Simulation summary

freestanding HfO$_{2}$ membrane with (100) faces and 6 cation layers, derived from the centrosymmetric Pbcn polymorph, hkl relative to a 4.9 Å × 5.7 Å × 5.2 Å cell, unpassivated / one-shot HSE06 on r2SCAN+rVV10 orbitals and geometries (remark: not checked against measurements; the k-mesh can miss a band edge) / two-surface average ionization energy (IE) 8.46 eV / electron affinity χ (two-surface average) 2.84 eV / calculated VBM–CBM gap (counting any surface states) 5.6 eV
Pca2_1 ZrO$_{2}$ (110) slab in vacuum (8 cation layers), polar axis along c, 1 O per surface replaced by 2 Cl each, per 37 Å² cell / r2SCAN+rVV10 (remark: the same calculation in HSE06 missed its lab check; the k-mesh can miss a band edge) / average bulk-referenced IP of the two surfaces 8.78 eV
a free-standing (110) film of 6 cation layers cut from tetragonal (P42/nmc) Hf0.5Zr0.5O2, indexed on a 3.6 × 3.6 × 5.2 Å cell, Hf and Zr in alternate planes, 2×1 cell, bare, held to its symmetry / HSE06 on r2SCAN+rVV10 geometries (remark: not checked against measurements; keeps its phase only while its symmetry is held; the k-mesh can miss a band edge) / two-surface average ionization energy (IE) 8.16 eV / electron affinity χ (two-surface average) 3.26 eV / calculated VBM–CBM gap (counting any surface states) 4.9 eV